| compound | space group | method | electronic density of states near the Fermi level (within about 0.2 eV) [states/eV per atom] |
|---|---|---|---|
| ZrV2N | P4/nmm | r²SCAN+SOC | 0.796 |